* α-Al₂O₃ (R3̄c), complex of F incorporated on the O sublattice and an O vacancy defect (F_O–Vac_O), charge 0, spin 1/2, about C1 symmetry, nucleus: Al with 5 O at 1.88 to 2.01 Å, 2.71 Å from the atom with the most spin: DD-PBE0 on HSE06 geometries (remark: the isotropic part lacks core polarization) ²⁷Al Fermi contact coupling A_iso 478 MHz, ²⁷Al dipolar hyperfine coupling b (A∥ = a_iso + 2b) 18.5 MHz
* wurtzite AlN (P63mc), vacancy of Al, charge -1, spin 1, about Cs symmetry, nucleus: Al with 4 N at 1.87 to 1.89 Å, 1.87 Å from the atom with the most spin, mean of 2 alike: PBEsol on HSE06 geometries (remark: the isotropic part lacks core polarization) ²⁷Al Fermi contact coupling A_iso -11.3 MHz, ²⁷Al dipolar hyperfine coupling b (A∥ = a_iso + 2b) 0.45 MHz